DFT results

Within HSE06, InZnCdSbTe2 (space group Cm) is found to have a theoretical minimum direct band gap of 1.27 eV.
Within Boltzmann equation in the hybrid HSE06, AgZnSi3AsP4 (space group P1) (temperature: 300, grain: 50) is found to have a direction-averaged lattice thermal conductivity κ_lat at room temperature from the HSE06 phonon BTE of 11.08 W/mK, a LTC in the most thermally resistive direction at room temperature from the phonon Boltzmann equation at the HSE06 level of 10.37 W/mK, a HSE06 Boltzmann-transport lattice thermal conductivity anisotropy (highest/lowest direction) at room temperature of 1.12, an average phonon linewidth-to-frequency ratio at room temperature from the Boltzmann transport equation with HSE06 of 0.79 %, a fractional contribution of the wave-like channel to κph at room temperature (BTE, HSE06 force constants) of 0.72 % and a HSE06 mean lattice thermal conductivity κ_lat at room temperature including boundary scattering in 50 nm grains of 2.5 W/mK.
Within r²SCAN, CuCs3SiTe3Se (space group Cm) is found to have a heat of formation of -0.87 eV per atom.
Ga2Al2Sb3As (space group C2) was studied in r²SCANh, where its atomic volume equals 27.2 A^3/atom.
Nb5C4N (space group P-3m1) was studied in r²SCAN, where its superconducting gap variation over the Fermi surface (r2SCAN) equals 49 %, its clean-limit coherence length (r2SCAN) equals 86 nm, its intrinsic London penetration depth equals 69 nm, its electron–phonon coupling constant times mean square phonon energy in r2SCAN equals 931 meV² and its Allen-Dynes logarithmic average frequency ωln calculated with the r2SCAN functional equals 27.1 meV.
Within r²SCAN, TaZr6Ba6TlO21 (space group R-3) is found to have a total magnetic moment per atom of 0.00 μB per atom.
Nb2ON2F (space group Cmmm) was studied in r²SCAN, where its lowest plasma energy Ep over electric-field directions equals 3.33 eV, its ratio of the second-largest to the largest principal plasma energy equals 0.97, its solar absorptance of a flat surface equals 55 %, its daylight transmittance at a film thickness of 10 nm equals 78 %, its quasi-static Q_LSPR (−ε1/ε2) at 633 nm equals 0.00 and its R(633 nm) equals 11 %.
MgGe4S2 (space group R-3m) (wavelength: 850, thickness: 1500, diameter: 30, bias: 3, gap: HSE06, bands: hse06) was studied in a photodiode's simulation (drift-diffusion, with HSE06's gap and carriers and r²SCAN's spectrum), where its photodiode 3 dB bandwidth equals 30.89 GHz, its photodiode quantum efficiency (QE) at 850 nm equals 94 %, its η × f_3dB equals 29.18 GHz and its saturation photocurrent density equals 3650.8 A/cm².
Within r²SCAN, Au3Cu2Fe3 (space group P4/mmm) is found to have a modulus of elasticity in shear of 32 GPa and a modulus of elasticity in tension of 91 GPa.
Cs4Cu6O5 (space group P63/m) was studied in r²SCAN+U, where its total magnetic moment per atom equals 0.00 μB per atom.
ordered Hf0.5Ti1.5NbSb (space group Pmm2) was studied in PBEsol, where its heat of formation equals -0.35 eV per atom.
Within Boltzmann equation in r²SCAN, CaSe (calcium monoselenide) (space group P63/mmc) (temperature: 300) is found to have a r²SCAN-calculated mean κph at room temperature of 8 W/mK, a smallest principal value of the lattice thermal conductivity tensor at room temperature from the Boltzmann transport equation with r²SCAN of 7.52 W/mK, a κL anisotropy (max/min) at room temperature from the r²SCAN phonon BTE of 1.18, a r2SCAN BTE mode-averaged phonon linewidth normalized by frequency at room temperature of 1.17 % and a fractional contribution of intermode tunnelling to κph at room temperature from the phonon Boltzmann equation in r2SCAN of 1.15 %.